With DD-PBE0 on HSE06 geometries, we obtain for the Mn-Li pair (Mn(Ga)–Li(Ga)) in GaN (charge +1, spin 1/2, about Cs symmetry, nucleus: Ga with 4 N at 1.93 to 1.95 Å, 5.19 Å from the atom with the most spin) (remark: the ground state is unsure; may not be the lowest state of this charge; may be spin-contaminated) a ⁶⁹Ga quadrupolar coupling constant CQ of 12.0 MHz and a net unpaired spin inside the atomic Voronoi polyhedron of 0.004 electrons.